DFT results

Crystal & System & Theory & Mean static relative permittivity at constant strain & Static dielectric tensor component ε$_{11}$ at fixed strain, with 1 along the long axis a & ε$_{22}$^S (static) & Clamped static relative permittivity along the polar axis c \\
\hline
polar orthorhombic (Pca21) HfO2 with La on 6.25% of the cation sites and Nb on 6.25% of the cation sites & stress-free, one quasi-random Hf28La2Nb2O64 cell & r2SCAN+rVV10 & 23.4 & 20.6 & 25.6 & 24.0 \\